calcium phosphide (Ca₅P₈) [#12] by r2SCAN meta-GGA → formation energy from the elements -1.1 eV/atom
rock-salt SnTe [Fm-3m], (100) surface by r²SCAN+rVV10 → ionisation energy 4.2 eV
Zn3Al2Te6 [R3] by r²SCAN+rVV10 → volume 30 Å3/atom
Na₃Au₂Sn intermetallic [#42] by r2SCAN meta-GGA → net magnetic moment μ 0.0 μB per atom
BaMnF₄ (barium manganese tetrafluoride) [#36], (010) surface plane by r²SCAN+U → surface energy per unit area 0.4 J m-2
3R-MoSe2 [R3m], interstitial Cl by the study of a defect (r²SCAN+rVV10, against HSE06's band edges) → defect formation enthalpy at mid-gap E_F under the growth conditions most favourable to the defect 3.70 eV, ΔE_f of the interstitial (E_F at mid-gap, μ of the pure element) 2.50 eV
osmium zinc tin antimonide (OsZn₁₅Sn₁₆Sb₃₂) [#81] by DFT (PBEsol) → crystallographic density D_x 5.83 g cm⁻³, energy above the lowest-energy combination of other phases 44 meV per atom, N(E_F) 0.08 per eV per atom
RbBi5Nb4O18 [Cm] by r²SCAN+rVV10 → bulk modulus 61 GPa
nickel iron gallium oxide (NiFeGaO₄) [#91] by r2SCAN meta-GGA → maximum atomic magnetic moment μ_max 3.90 μ_B, net magnetization 0.00 T, energy by which FM order is favored over the best competing order -5 meV per magnetic atom
Tb2Fe3Al [R-3m] by r2SCAN meta-GGA (remark: 4f moments left out) → maximum atomic magnetic moment μ_max 2.56 μ_B, net magnetization 0.00 T, abs((N_↑ − N_↓)/(N_↑ + N_↓)) at E_F 0.00 %, energy by which FM order is favored over the best competing order -105 meV per magnetic atom
Zn3WN4 [Pmn21] by DFT-LDA → crystallographic density D_x 7.75 g cm⁻³, energy above the lowest-energy combination of other phases -123 meV per atom
Ag₂SnSeS₂ [#36], neutral silver vacancy (VAg), Ag-rich by r²SCAN+rVV10 → E_f 0.8 eV
In3O4 [Fd-3m] by HSE06 hybrid DFT → computed band gap E_g 0.0 eV
vanadium iron silicide (VFe₃Si₂) [#12] by r2SCAN meta-GGA → maximum atomic magnetic moment μ_max 0.96 μ_B, net magnetization 0.00 T, abs((N_↑ − N_↓)/(N_↑ + N_↓)) at E_F 0.00 %
lithium indium fluoride (LiInF₄) [#60] by HSE06 hybrid DFT → net magnetic moment μ 0.0 μB per atom
La2Rh7 [R-3m] by r2SCAN meta-GGA → crystallographic density D_x 10.34 g cm⁻³, energy above the lowest-energy combination of other phases 10 meV per atom, cohesive energy per atom 5.59 eV/atom, N(E_F) 0.92 per eV per atom
V₂Ru₃Be intermetallic [#164], (21-32) surface plane by r2SCAN meta-GGA → surface energy per unit area 3.2 J m-2
monoclinic zinc diphosphide, ruthenium substitutional on phosphorus (RuP) by the study of a defect (r²SCAN, against HSE06's band edges) → defect formation enthalpy at mid-gap E_F under the growth conditions most favourable to the defect 3.69 eV
BaMg2O3 [Immm], interstitial Cl by the study of a defect (r²SCAN, against HSE06's band edges, with one trapped carrier's self-interaction removed) → defect formation enthalpy at mid-gap E_F under the growth conditions most favourable to the defect 5.76 eV
Ba2TmNbO6 [Fm-3m] by r²SCAN+rVV10 → G 96 GPa, Young's modulus E 240 GPa
silver tin telluride (AgSnTe₂) [#166], (11-26) surface plane by r²SCAN+rVV10 → electron work function 4.8 eV
tin tungsten oxide (Sn₅W₈O₂₂) [#176] by r²SCAN+U → crystallographic density D_x 8.30 g cm⁻³, energy above the lowest-energy combination of other phases 27 meV per atom
europium magnesium aluminum nitride (EuMg₂Al₂N₄) [#8], neutral nitrogen vacancy (VN) by r²SCAN+rVV10 → change in net spin moment caused by a single vacancy 1 μ_B
nickel oxide (Ni₅O₈) [#166] by r2SCAN meta-GGA → bulk modulus 134 GPa